| Crystal | System | Functional | max. bond angle F-Ta-N [°] |
|---|---|---|---|
| gaseous TaF5(py) | name: pentafluoro(pyridine)tantalum | ωB97X-D3(BJ) | 180 |